When I2Br (C2) ([100] axis strained uniaxially by -1%) is calculated with DD-r²SCANH (remark: doubtful: differences from other cells or methods may come from unequal k-meshes, smearings or other settings), the theoretical smallest direct gap is 2.485 eV.